Calculated properties

Formula  Symmetry  System  Theory  Remark  Result
tetragonal FePd2Au  No. 123  -  DFT-r2SCAN  -  incompressibility 169 GPa
GdAlO3 perovskite  Pnma  (010) surface  DFT-r2SCAN  -  r2SCAN molecular adsorption energy of H2 -0.17 eV
ilmenite-type ZnGeO3  R-3  interstitial Li  the study of a defect (r2SCAN, against HSE06's band edges)  -  formation energy of the defect with the Fermi level at mid-gap, under growth conditions that favour it -0.05 eV; formation energy of the interstitial with the Fermi level at midgap, referenced to the pure element -2.55 eV
(101) orthorhombic Sr2WO5 surface  No. 62  -  r2SCAN+rVV10  the crystal distorts in a learned potential  semilocal electron affinity χ = E_vac − E_C 2.20 eV; ionization potential (semilocal DFT) 5.54 eV
orthorhombic Sm3Fe2Ge7  No. 65  -  DFT-r2SCAN  4f moments left out  maximum local magnetic moment 1.73 μB; spontaneous magnetization 0.00 T; magnitude of the spin polarization at the Fermi level 0.00 %; lowest energy among non-FM spin configurations, referenced to FM -23 meV per magnetic atom
orthorhombic LiBaN  No. 62  -  DFT-r2SCAN  -  E_f -0.52 eV/atom
tetragonal ZnMnGeO4  No. 95  -  r2SCAN+U+rVV10  -  magnetization M 0.00 μB/atom
triclinic CaHg3Cd8S12  No. 1  -  HSEsol  -  computed band gap including spin-orbit coupling 1.71 eV; calculated density 5.30 g cm⁻³; energy relative to competing phases 35 meV/atom